Computed values

HISS predicts that Co4Al3Ge (P4/mmm) (remark: doubtful: the cells may be in different spin or electronic states, so their differences needn't come from the stated change; without LO-TO splitting) has a highest zone-center phonon frequency of 341 cm-1.